DFT results

formula  functional  result
CH3C(CH)OH on the (211) surface of rhodium  rev-vdW-DF2  shortest interfacial C–Rh bond, adsorbate C to surface Rh 2.01 Å; longest intra-adsorbate C-H bond length 1.10 Å; longest C-C bond length in the adsorbate 1.50 Å; d_C–O of the adsorbed species 1.35 Å; d_O–H of the adsorbed species 0.99 Å
CHNH2 adsorbed on Al/Rh-terminated RhAl(110)  rev-vdW-DF2  shortest interfacial C–Rh bond, adsorbate C to surface Rh 1.98 Å; d_C–H of the adsorbed species 1.10 Å; d_C–N of the adsorbed species 1.32 Å; longest intra-adsorbate N-H bond length 1.03 Å